DFT results

Formula	Case	Method	Remark	Result
(100)-oriented orthorhombic Hf0.5Zr0.5O2 on amorphous SiO2	Hf atom (bonded to 6 O at 2.10 to 2.18 Å; 2.2 Å from the defect's centre; 4.1 Å into the orthorhombic Hf0.5Zr0.5O2 from the interface) at an O vacancy (charge +1; spin moment 1 μB; 3.0 Å into the orthorhombic Hf0.5Zr0.5O2 from the interface) in a stack	PBEsol ΔSCF on HSE06 geometries	atoms' shifts narrowly missed their lab check; one small model of the interface; the alloy is an ordered stand-in; the frozen core made Hf's shifts 21% too large in test molecules	initial-state part of the Hf 4f shift (relative to the same atom without the defect) 0.35 eV; final-state (screening) part of the Hf 4f shift (relative to the same atom without the defect) -0.40 eV
monoclinic HfO2	native Hf interstitial, charge +2, atom: Hf with 7 O at 2.05 to 2.26 Å, 4.2 Å from the defect	r2SCAN ΔSCF	such values missed their lab check, which had only other elements; the frozen core may make Hf's shifts 10 to 20% too large	initial-state part of the Hf 4f shift (relative to the perfect crystal) 0.53 eV
a-HfO2 on a-Al2O3	Hf atom (bonded to 5 O at 2.01 to 2.26 Å; 2.0 Å from the defect's centre; 2.1 Å into the amorphous HfO2 from the interface) at an O vacancy (charge +1; spin moment 1 μB; 3.1 Å into the amorphous HfO2 from the interface) in a stack	PBEsol ΔSCF on HSE06 geometries	atoms' shifts narrowly missed their lab check; one small model of the interface; the frozen core made Hf's shifts 21% too large in test molecules	initial-state part of the Hf 4f shift (relative to the same atom without the defect) 0.80 eV; final-state (screening) part of the Hf 4f shift (relative to the same atom without the defect) -0.49 eV